Computed values

Compound; Symmetry; Case; Theory; Remark; Result
In-Ga-O in the amorphous phase (In:Ga at. ratio 1:1); -; O atom (bonded to 3 Ga at 1.83 to 2.14 Å), sample 4, generated by quenching, no defect introduced; r²SCAN; "such values missed their lab check; a learned potential made the glass"; "¹⁷O quadrupole coupling constant (C_Q) 6.26 MHz; asymmetry ηQ of the quadrupole coupling tensor 0.52"
one Cr atom on suspended single-layer 1H-WS2 with a vacancy cluster of one W plus its six nearest-neighbour S atoms; -; at its adsorption site; r2SCAN+rVV10; -; "Cr Bader charge 0.65 e; Cr magnetic moment (Hirshfeld) 3.88 μB; net spin moment 0 μB; nearest-neighbour Cr–W distance 3.01 Å"
amorphous SiBCN containing 8 atomic percent hydrogen (modeled as Si28B24N54C8H10); -; one CO molecule, one cell's bottleneck, ring composition 8 Si, 3 B, 11 N, center 2 Å from the nearest unperturbed host atom, shortest guest–host distance 2.20 Å (O–H); r2SCAN+rVV10; "not checked against measurements; the glass is a bond-switching model; for the intact gas, which may also react with the glass"; "ETS − E_gas for permeation (TS: highest point of the easiest path through the glass, gas: free-gas reference state) 0.98 eV; zero-point energy correction to the permeation barrier 0.05 eV"
intermetallic RuTi; Pm-3m, no. 221; H bound to the Ru vacancy, 1 Ru and 4 Ti around the hydrogen atom; r²SCAN; not checked against measurements; "interstitial H–vacancy binding energy without zero-point correction (positive = attractive) 0.98 eV; E_bind(H_i–vacancy) incl. ZPE (attraction positive) 1.01 eV"
gas-phase reaction [ZnH(NH2)]2 → 2 ZnH(NH2); -; -; CCSD(T)//PBE0-D3(BJ); not checked against measurements; dissociation enthalpy ΔH at 298 K 146.0 kJ/mol
gaseous GaBr2I; -; name: dibromoiodogallium; r2SCAN-D4//ωB97X-D3(BJ); not checked against measurements; "adiabatic ionisation energy 9.65 eV; electron affinity E(optimized neutral) − E(optimized anion) 2.17 eV"
clean Cu(111); -; one impact of a neutral 5 eV H atom, normally incident, aimed 0.71 Å from one top-layer Cu atom and 1.90 Å from another, substrate temperature 0 K, depths relative to the highest substrate atom, negative above it; r2SCAN molecular dynamics; "the total energy wasn't well conserved; one trajectory, not a mean; leaves out the loss to the electrons, which may be larger"; "ΔE_pot at 0.3 fs -0.10 eV; ΔE_pot at 2.2 fs -1.08 eV; ΔE_pot at 4 fs -2.16 eV; ΔE_pot at 5.8 fs -0.36 eV; ΔE_pot at 6.7 fs 1.61 eV; ΔE_pot at 8 fs -1.13 eV"
the aqueous cleavage of the Si-O bond of Si(OH)-O at a corner of the prism Si6O9, on the edge between its two triangles, whose other corners bear H (a cluster model of SiO2) by acid hydrolysis with H3O⁺; -; 3 further explicit waters, etchant at 1 mol/L, an alternative to the lowest path found, associative path; ωB97M-V/C-PCM//B3LYP-D4; "this method missed its lab check; probably too high, as the hydronium must stay beside the bond"; Gibbs free energy barrier at 25 °C (largest rise from the reactants or any preceding minimum) 116.0 kJ/mol
non-crystalline Ga2O3; -; Ga atom (bonded to 4 O at 1.82 to 1.89 Å) (the lower in coupling of 2 such), sample 3, generated by quenching, no defect introduced; HSE06 on r2SCAN geometries; "such values missed their lab check; a learned potential made the glass"; ⁷¹Ga quadrupolar coupling constant C_Q -18.0 MHz
IrCl2(a) → IrCl(a) + Cl(a) on the Ir(111) facet; -; -; harmonic transition-state theory on optB88-vdW//rev-vdW-DF2; "the same calculation in rev-vdW-DF2 missed its lab check on barriers; a bond is so stretched that an adsorbate may be little more than its pieces"; "decadic logarithm of the forward rate coefficient in s⁻¹ at 200 °C 10.4; decadic logarithm of the forward rate coefficient in s⁻¹ at 300 °C 10.8; decadic logarithm of the forward rate coefficient in s⁻¹ at 400 °C 11.1"
loss of one H atom from adsorbed HCOOH to the Ru(0001) surface, leaving HCOO* and H*, at a CO precoverage of 9.8 per nm²; -; slab cell with a surface area of 1.02 nm²; rev-vdW-DF2; not checked against measurements; reaction energy at infinite separation of the adsorbed species -0.42 eV
amorphous SiOCN containing 11 atomic percent hydrogen (modeled as Si40O40N18C10H14); -; reaction Si-N + NH3 → Si-NH2 + H-N of one molecule with one Si-N bond, min. found across such bonds; PBE0-D3(BJ) on r2SCAN+rVV10 geometries; "barely checked against measurements; the glass is a bond-switching model; probably about 0.2 eV too low, to judge by coupled cluster on molecules"; reaction barrier measured from the free molecule and the empty glass 0.31 eV
a-Al2O3 with a surface OH coverage of 7.2 per nm²; -; HfI4 adsorbed, in-plane cell area 1.11 nm²; HSE06-D3(BJ)//r2SCAN+rVV10; "not checked against measurements; includes a surface proton's move; one patch of a glass that a learned potential made; the slab has a lower form"; molecular E_ads, negative for exothermic adsorption -2.93 eV
amorphous InGaZnO4 of low density (5.24 g/cm³); -; "O atom (neighbours Ga at 1.88 Å (which has 5 O), Zn at 1.88 Å (3 O), In at 2.13 Å (5 O); 2.53 Å from the defect) at an O vacancy holding two H (charge +1; as two H on metals; the missing O was bonded to 2 Ga and 2 Zn; nearest metals Ga at 1.8 Å, Zn at 2.1 Å, Ga at 2.7 Å, Zn at 3.0 Å and Zn at 3.6 Å)"; r²SCAN; "a learned potential made the glass; the structure isn't a minimum in HSE06; this form is never the stable one in HSE06"; "¹⁷O isotropic hfcc -37.0 MHz; oxygen-17 principal hyperfine parameter A of smallest magnitude -6.0 MHz; intermediate-magnitude principal value of the ¹⁷O hyperfine tensor -7.0 MHz; oxygen-17 principal hyperfine parameter A of largest magnitude -97.0 MHz"
Al(C2H5)3 adsorbed on Al-terminated θ-CuAl2(001) precovered with 2.2 dmap per nm²; -; 1.83 nm² cell, dmap: 1-dimethylamino-2-propoxide; rev-vdW-DF2; "the surface itself rearranges; it may split as it lands"; "net QTAIM charge on the adsorbate -0.01 e; ΔΦ_ads 0.64 eV; wavenumber of the stiffest harmonic adsorbate mode 2984 1/cm"
glassy Hf2Si2O5N2; -; reaction Si-N + H2O → Si-OH + H-N of one molecule with one Si-N bond, at one 1.69 Å bond picked as typical, with the attacked Si bonded to 3 O and 1 N, and the leaving N to 2 Si and 1 Hf at angles of 121° and 139° to the bond, in the product; r2SCAN+rVV10; "a learned potential made the glass; other bonds change too; the attacked bond doesn't fully break"; "Si–N distance (attacked atom to leaving atom) 1.80 Å; separation between the Si under attack and the incoming molecule's O 1.75 Å; separation of the migrating hydrogen from the molecule-derived oxygen 3.23 Å; distance between the leaving N and the transferred H 1.04 Å"